Simulation summary

| formula | symmetry | method | result |
|---|---|---|---|
| silver lead thorium bromide (Ag2PbThBr8) | P-1 | r2SCAN+rVV10 | calculated E_g^dir 3.10 eV; calculated band-gap energy (incl. SOC) 2.60 eV |
| PtS2Cl6 | P-1 | HSE06 hybrid DFT | calculated E_g^dir 3.04 eV; calculated band-gap energy (incl. SOC) 2.89 eV; calculated spin-orbit-corrected direct band-gap energy 2.89 eV |
| HgNiCl5 | C2/c | HSE06 hybrid DFT | calculated E_g^dir 1.30 eV; calculated band-gap energy (incl. SOC) 1.27 eV |
| NaCu2TeCl8 | P-1 | r2SCAN+U+rVV10 | calculated E_g^dir 0.32 eV; calculated band-gap energy (incl. SOC) 0.23 eV |
| C8H12FNO4S | P-1 | HSE06 hybrid DFT | calculated E_g^dir 4.71 eV; calculated band-gap energy (incl. SOC) 4.60 eV |
| C22H30CoN12O8 | P-1 | HSE06 hybrid DFT | calculated E_g^dir 4.16 eV |
| Ba2ScWO6 | R-3m | HSE06 hybrid DFT | calculated E_g^dir 1.18 eV |
| C14H14ClNO4 | P-1 | HSE06 hybrid DFT | calculated E_g^dir 2.73 eV; calculated band-gap energy (incl. SOC) 2.69 eV |
| Ba2GeO4 | P21/c | HSE06 hybrid DFT | calculated E_g^dir 5.23 eV; calculated band-gap energy (incl. SOC) 5.17 eV |
| Sr2Ca2Sb2O | I4/mmm | HSE06 hybrid DFT | calculated E_g^dir 1.53 eV; calculated band-gap energy (incl. SOC) 1.23 eV; calculated spin-orbit-corrected direct band-gap energy 1.32 eV |
| sodium barium phosphide (Na4Ba3P4) | Immm | HSE06 hybrid DFT | calculated E_g^dir 1.07 eV; calculated band-gap energy (incl. SOC) 0.91 eV |
| LiFe(HPO3)2 | I-42d | HSE06 hybrid DFT | calculated E_g^dir 4.13 eV |